DFT results

When a Sc atom occupying a Ti lattice site (next to 1 Ga, 12 Mn and 3 Ti) in GaMn8Ti3 [P3m1, no. 156] (substituted fraction x = 1/9) is calculated with GGA-PBEsol, the DOS near EF (about ±0.4 eV) is 1.127 states/eV per atom.

When a neutral O vacancy (site 2 of 2) in SrNb5O8 [P4/m] (28-atom cell) is calculated with GGA-PBEsol, the DOS near EF (about ±0.4 eV) is 0.245 states/eV per atom.

We ran r²SCAN on IrNi3Si4Zr2 [P-4m2, no. 115] and found that its DOS near EF (about ±0.4 eV) is 0.384 states/eV per atom.

We ran r²SCAN+SOC on ordered Ta0.75Nb0.25C [Fmm2, no. 42] and found that its DOS near EF (about ±0.4 eV) is 0.701 states/eV per atom.

We ran HSE on a Se atom occupying a Te lattice site in TeZr [P-6m2, no. 187] (substituted fraction x = 1/18) and found that its DOS near EF (about ±0.4 eV) is 0.144 states/eV per atom.

We ran r²SCAN+rVV10 on a Li atom occupying a Pd lattice site in BCu2Pd6 [Fm-3m, no. 225] (substituted fraction x = 1/24) (remark: doubtful) and found that its DOS near EF (about ±0.4 eV) is 0.460 states/eV per atom.

When a Sn atom occupying a Sb lattice site in Cu3SbTe4 [Pmn2_1, no. 31] (substituted fraction x = 1/4) is calculated with GGA-PBEsol, the DOS near EF (about ±0.4 eV) is 0.398 states/eV per atom.

We ran GGA-PBEsol on SrPd12 [Immm] and found that its DOS near EF (about ±0.4 eV) is 1.357 states/eV per atom.

When a Cu atom occupying a Ni lattice site (site 1 of 8) in Co4Fe3MnNi8 [Pmm2, no. 25] (Cu doping level: 12.5%) is calculated with TASK, the DOS near EF (about ±0.4 eV) is 0.636 states/eV per atom, the DOS spin polarization near EF is -57.96 %, the net spin magnetisation per cell is 24.64 Bohr magnetons and the highest spin moment of any atom is 3.776 Bohr magnetons.

When a neutral Cu-site vacancy in Cu2Sb2SnSr [P-3m1, no. 164] (24-site supercell) is calculated with r²SCAN+SOC, the DOS near EF (about ±0.4 eV) is 0.228 states/eV per atom.

When Sb substituting for Pt in A15 V3Pt [Pm-3n] (1 in 8) is calculated with r²SCAN, the DOS near EF (about ±0.4 eV) is 1.040 states/eV per atom.

When a Fe atom occupying an Al lattice site in AlCa3O [Pm-3m, no. 221] (Fe doping level: 12.5%) is calculated with r²SCAN+rVV10, the DOS near EF (about ±0.4 eV) is 0.477 states/eV per atom and the highest spin moment of any atom is 3.643 Bohr magnetons.

When a neutral Ti-site vacancy in a sheet of CF2Ti2 (45-site supercell) is calculated with DFT-LDA, the DOS near EF (about ±0.4 eV) is 0.318 states/eV per atom.

When Zr4NbC5 [I4/mmm] is calculated with r²SCAN, the DOS near EF (about ±0.4 eV) is 0.207 states/eV per atom.

We ran r²SCAN on Hf5In4Nb3 [Cm, no. 8] (remark: doubtful: the average over energy may be far from the value at the Fermi level itself, and can even change the other way) and found that its DOS near EF (about ±0.4 eV) is 0.744 states/eV per atom.

When a neutral Cu vacancy in Ni3CuAl4 [Im-3m] (32-atom cell) is calculated with r²SCAN, the DOS near EF (about ±0.4 eV) is 0.367 states/eV per atom.

We ran AM05 on a neutral Ta-site vacancy (15-fold site) in Rh3Ta4 [P6/mmm, no. 191] (28-site supercell) and found that its DOS near EF (about ±0.4 eV) is 0.741 states/eV per atom.

We ran GGA-PBEsol on RhCu8 [I4/mmm] and found that its DOS near EF (about ±0.4 eV) is 0.478 states/eV per atom.

We ran GGA-PBEsol on a Ta atom occupying a Zr lattice site in Fe3VZr2 [R-3m, no. 166] (substituted fraction x = 1/8) and found that its DOS near EF (about ±0.4 eV) is 1.064 states/eV per atom, its DOS spin polarization near EF is -17.53 %, its net spin magnetisation per cell is 6.276 Bohr magnetons and its highest spin moment of any atom is 0.851 Bohr magnetons.

When Co4Cu3NiP4 [I-42m, no. 121] is calculated with GGA-PBEsol, the DOS near EF (about ±0.4 eV) is 0.534 states/eV per atom and the energy of mixing ΔE_mix (reference states: CoNiP and CoCuP, both in space group P4/nmm) is 1.929 meV per atom.

We ran HSE06+D3(BJ) on a P atom occupying a Se lattice site (site 4 of 4) in MoNbS2Se2 [Pm, no. 6] (substituted fraction x = 1/8) and found that its DOS near EF (about ±0.4 eV) is 0.255 states/eV per atom.

We ran rev-vdW-DF2 on a neutral S-site vacancy in S2SnTe2Zr [P-3m1, no. 164] (24-site supercell) and found that its DOS near EF (about ±0.4 eV) is 0.650 states/eV per atom.

When a neutral Ni vacancy in Pd2NiSe4 [Imma] (28-atom cell) is calculated with HSEsol, the DOS near EF (about ±0.4 eV) is 0.401 states/eV per atom.

We ran HSE on a Si atom occupying an Al lattice site (site 8 of 15) in Al13Co4 [Pnnm, no. 58] (substituted fraction x = 1/78) and found that its DOS near EF (about ±0.4 eV) is 0.233 states/eV per atom.